First-principles data

Calculations on ordered Mg0.4Cd0.6S (R3m, rhombohedral) (-0.75% biaxial strain in the (0001) plane) with PBEsol yield a static dielectric constant of 8.2.
With r²SCAN, we obtain for Ir2Nb3Ti3 (Pmm2, orthorhombic) a density of states within about 0.2 eV of the Fermi level of 0.832 states/eV per atom.
With HSE06, we obtain for TiMoC (R-3m) a density of states within about 0.2 eV of the Fermi level of 0.593 states/eV per atom.
With r²SCAN, we obtain for La4C4SO3 (Cm, monoclinic) a static dielectric constant of 17.2.
Calculations on PtRuMoW (Pmmm, orthorhombic) with PBEsol+DMFT yield a largest lasting moment of a d shell in the paramagnet of 0.074 μB, a largest instantaneous moment of a d shell of 1.752 μB and a mass enhancement of the quasiparticles of 1.090.
Calculations on In5P3SO2 (Pmm2, orthorhombic) with r²SCAN yield a formation energy of -0.68 eV per atom.
Calculations on CuSrCl4 (I4/mcm, tetragonal) with HSE06 (remark: not the ground state) yield a shear modulus (Hill average) of 12.68 GPa, a Young's modulus (Hill average) of 34.01 GPa, an elastic constant C11 of 51.20 GPa, an elastic constant C12 of 26.02 GPa, an elastic constant C13 of 24.42 GPa and an elastic constant C33 of 71.98 GPa.
With HSE06, we obtain for In3AlO4F4 (P3m1, trigonal) a formation energy of -2.26 eV per atom.